Crystal	System	Method	Remark	TS bond distance of the cleaving N–N bond [angstrom]	ν$_{imag}$ of the transition state (magnitude, slab frozen) [1/cm]	Bader charge on the adsorbate in the transition state (net) [e]	E$_{ZPE}$(TS) − E$_{ZPE}$(IS) [eV]
the reaction N2O* → NO* + N* on Rh(111) precovered with 9.9 O per nm²	1.01 nm² cell	rev-vdW-DF2	the barrier may be far too high, as the path may not begin at the reactant's lowest pose; the layer rearranges into a higher form than its reference, and a lower one may exist; the search may have missed a lower arrangement of the layer; the saddle is mainly another motion than the bond's breaking	1.87	27	-0.40	-0.05